[optB88-vdW//rev-vdW-DF2] loss of one H atom from adsorbed CH3CH2OH to the Ru(0001) surface, leaving CH3CHOH* and H*, at a CH3 precoverage of 5.9 per nm², supercell area of 1.02 nm² (remark: the same calculation in rev-vdW-DF2 missed its lab check on clean surfaces' barriers; it binds differently on the clean surface): ΔEa,app (covered − clean), with gas-phase reference states = 0.39 eV
[rev-vdW-DF2] the reaction CH3CH(CH3)OH* → CH3CH(CH2)OH* + H* on Rh(111) precovered with 1.9 (EtCp) per nm², 1.57 nm² cell (remark: this method missed its lab check on clean surfaces' barriers; it binds differently on the clean surface; the clean surface's cell may differ in width): ΔEa,app (covered − clean), with gas-phase reference states = 0.25 eV
[rev-vdW-DF2] elementary step CH3CH2I* → CH3CHI* + H* on Mo(110) precovered with 2.3 cyclopentadienyl groups per nm², supercell area of 1.75 nm² (remark: this method missed its lab check on clean surfaces' barriers; the clean surface's value is doubtful; only an estimate, as no saddle converged; a reactant or product has no intact minimum; the clean surface's cell may differ in width; further bonds break past the saddle): ΔEa,app (covered − clean), with gas-phase reference states = 0.06 eV
[r2SCAN+rVV10//rev-vdW-DF2] reaction chd* → cyclo[CH2CHCHCHCHCH]* + H* on Ir(111) precovered with 1.9 hfac per nm², 1.61 nm² cell, chd: 1,3-cyclohexadiene, hfac: hexafluoroacetylacetonate (remark: the same calculation in rev-vdW-DF2 missed its lab check on clean surfaces' barriers; the clean surface's cell may differ in width): ΔEa,app (covered − clean), with gas-phase reference states = -0.02 eV
[rev-vdW-DF2] reaction Co(iPr-amd)2* + H* → Co(iPr-amd)* + HiPr-amd* on Co/Si-terminated CoSi(100) precovered with 10.2 H per nm², 1.56 nm² cell, HiPr-amd: N,N'-diisopropylacetamidine, iPr-amd: N,N'-diisopropylacetamidinate (remark: this method missed its lab check on clean surfaces' barriers; the barrier may be far too high, as the path may not begin at the reactant's lowest pose; close to its periodic image, so may depend on the cell's size; the clean surface was searched harder than the layer; the clean surface's cell may differ in width; it binds differently on the clean surface): ΔEa,app (covered − clean), with gas-phase reference states = 2.53 eV
[optB88-vdW//rev-vdW-DF2] the reaction MoH2Cp2* → MoH2(Cp)* + (Cp)* on Si-terminated tetragonal MoSi2(112) precovered with 6.1 Cl per nm², 1.65 nm² cell (remark: the same calculation in rev-vdW-DF2 missed its lab check on clean surfaces' barriers; the surface itself rearranges; the layer rearranges into a higher form than its reference, and a lower one may exist; the search may have missed a lower arrangement of the layer; may include a further rebuilding of the surface; DFT didn't follow the whole path; it binds differently on the clean surface; the clean surface's value is doubtful): ΔEa,app (covered − clean), with gas-phase reference states = 1.78 eV